Simulation summary

3C-SiC (F-43m), interstitial P; r2SCAN with HSE06 band edges (remark: a lower state may be missing); lowest stable net charge 0.00 e
diamond-cubic germanium (Fd-3m, #227), substitutional potassium; HSE (remark: a further charge may be stable; a charge may not be stable; this method missed its lab check); lowest stable net charge -3 e
cubic indium phosphide (F-43m, #216), fluorine replacing phosphorus; DD-RSH-CAM; lowest stable net charge 0.00 e
2H-tungsten diselenide, antimony replacing tungsten; DD-RSH-CAM (remark: a charge may not be stable; this method missed its lab check); lowest stable net charge -2 e